Calculations on the MoO$_{2}$Cl$_{2}$* + H* -> MoO$_{2}$Cl* + HCl* step on the Si-terminated Mo$_{3}$Si(110) slab with harmonic transition-state theory on RPBE//rev-vdW-DF2 yield a log10 of the forward rate constant in s⁻¹ (200 °C, per site at unit coverages) of 6.9, a log10 of the forward rate constant in s⁻¹ (300 °C, per site at unit coverages) of 8.1, a log10 of the forward rate constant in s⁻¹ (400 °C, per site at unit coverages) of 9.0 and a log10 of the backward rate constant in s⁻¹ (300 °C, per site at unit coverages) of 7.3.

Calculations on the decomposition of surface-bound CH$_{3}$CH(CH)NC(CH$_{3}$)NCH(CH)CH$_{3}$ to surface-bound CH$_{3}$CH(C)NC(CH$_{3}$)NCH(CH)CH$_{3}$ and hydrogen adatom on Co(0001) with harmonic transition-state theory on RPBE//rev-vdW-DF2 yield a log10 of the forward rate constant in s⁻¹ (200 °C) of 8.7, a log10 of the forward rate constant in s⁻¹ (300 °C) of 9.5, a log10 of the forward rate constant in s⁻¹ (400 °C) of 10.1 and a log10 of the backward rate constant in s⁻¹ (300 °C, per site at unit coverages) of 7.8.

Calculations on the decomposition of surface-bound RuO$_{3}$ to surface-bound RuO$_{2}$ and oxygen adatom on Ru(10-15) with harmonic transition-state theory on rev-vdW-DF2 (remark: this method missed its lab check on barriers; the barrier may be too low, as DFT didn't follow the whole path) yield a log10 of the forward rate constant in s⁻¹ (200 °C) of 11.3, a log10 of the forward rate constant in s⁻¹ (300 °C) of 11.5, a log10 of the forward rate constant in s⁻¹ (400 °C) of 11.8, a log10 of the backward rate constant in s⁻¹ (300 °C, per site at unit coverages) of 2.7 and a log10 of the reaction probability per collision from the gas (300 °C) of 0.0.

Calculations on Ni(tmeda)Cl$_{2}$* + AlI$_{3}$* → Ni(tmeda)Cl* + AlClI$_{3}$* on the Al/Ni-terminated NiAl(110) surface (tmeda: tetramethylethylenediamine) with harmonic transition-state theory on rev-vdW-DF2 (remark: this method missed its lab check on barriers; the saddle is mainly another motion than the bond's breaking; further bonds break past the saddle) yield a log10 of the forward rate constant in s⁻¹ (200 °C, per site at unit coverages) of 13.0, a log10 of the forward rate constant in s⁻¹ (300 °C, per site at unit coverages) of 12.9 and a log10 of the forward rate constant in s⁻¹ (400 °C, per site at unit coverages) of 12.9.